Simulation summary

r2SCAN on HSE06 geometries predicts that interstitial platinum (Pt_i) in 4H-silicon carbide (4H polytype, charge +1, spin 1/2, about C1 symmetry, nucleus: C with 4 Si at 1.88 to 1.90 Å, 2.99 Å from the atom with the most spin) (remark: in a test radical the isotropic part was over 25% off the all-electron value) has an isotropic ¹³C hyperfine coupling a of 23.6 MHz and an axial ¹³C hyperfine coupling b (A∥ = a + 2b) of 3.73 MHz.
r2SCAN on HSE06 geometries gives a titanium-for-zirconium substitution complexed with a carbon-for-oxygen substitution (Ti_Zr–C_O) in monoclinic zirconia in P21/c (charge +1, spin 1/2, on the O site with 3 Zr at a mean 2.09 Å, about C1 symmetry, nucleus: C with 1 O at 1.37 Å, 1 Ti at 1.97 Å and 2 Zr at 2.39 to 2.69 Å, part of the defect and with the most spin) (remark: this charge is never the stable one; in a test radical the isotropic part was over 25% off the all-electron value) an isotropic ¹³C hyperfine coupling a of 115 MHz and an axial ¹³C hyperfine coupling b (A∥ = a + 2b) of 54.5 MHz.
HSE06 gives an oxygen-vacancy complex (V_C–O_C) in diamond (carbon) (charge +1, spin 1/2, about Cs symmetry, nucleus: C with 3 C at 1.49 to 1.51 Å, with the most spin, mean of 2 alike) (remark: may be spin-contaminated) an isotropic ¹³C hyperfine coupling a of 203 MHz, an axial ¹³C hyperfine coupling b (A∥ = a + 2b) of 62.2 MHz, a net spin on the atom (in its Voronoi cell) of 0.594 electrons, a net s spin on the atom (in its PAW sphere) of 0.039 electrons and a net p spin on the atom (in its PAW sphere) of 0.344 electrons.
HSE06 predicts that a strontium-for-hafnium substitution complexed with a carbon-for-oxygen substitution (Sr_Hf–C_O) in monoclinic hafnium oxide (charge -1, spin 1/2, on the O site with 3 Hf at a mean 2.08 Å, about C1 symmetry, nucleus: C with 1 O at 1.47 Å and 2 Hf at 2.15 to 2.25 Å, part of the defect and with the most spin) has an isotropic ¹³C hyperfine coupling a of 76.4 MHz, an axial ¹³C hyperfine coupling b (A∥ = a + 2b) of 64.3 MHz, a net spin on the atom (in its Voronoi cell) of 0.720 electrons, a net s spin on the atom (in its PAW sphere) of 0.023 electrons and a net p spin on the atom (in its PAW sphere) of 0.345 electrons.
r2SCAN on HSE06 geometries predicts that Be on B's site next to C on N's site in h-BN in P63/mmc (at the measured lattice, charge +1, spin 1/2, about Cs symmetry, nucleus: C with 2 B at 1.53 Å and 1 Be at 1.75 Å, part of the defect, 2.59 Å from the atom with the most spin) (remark: in a test radical the isotropic part was over 25% off the all-electron value) has an isotropic ¹³C hyperfine coupling a of 16.2 MHz and an axial ¹³C hyperfine coupling b (A∥ = a + 2b) of -42.7 MHz.
HSE06 predicts that C on O's site next to Zr on Si's site in α-quartz SiO2 in P3221 (charge +1, spin 1/2, about C1 symmetry, nucleus: C with 1 O at 1.35 Å, 1 Si at 1.82 Å and 1 Zr at 2.13 Å, part of the defect and with the most spin) (remark: a lower, rearranged state exists) has an isotropic ¹³C hyperfine coupling a of 68.2 MHz, an axial ¹³C hyperfine coupling b (A∥ = a + 2b) of 54.3 MHz, a net spin on the atom (in its Voronoi cell) of 0.632 electrons, a net s spin on the atom (in its PAW sphere) of 0.020 electrons and a net p spin on the atom (in its PAW sphere) of 0.291 electrons.
DD-PBE0 on HSE06 geometries gives a germanium-for-aluminum substitution complexed with a carbon-for-oxygen substitution (Ge_Al–C_O) in alpha-alumina in R-3c (charge 0, spin 1/2, about C1 symmetry, nucleus: C with 1 Ge at 1.83 Å and 3 Al at 1.91 to 2.03 Å, part of the defect and with the most spin) an isotropic ¹³C hyperfine coupling a of 46.7 MHz, an axial ¹³C hyperfine coupling b (A∥ = a + 2b) of 67.2 MHz and a net spin on the atom (in its Voronoi cell) of 0.749 electrons.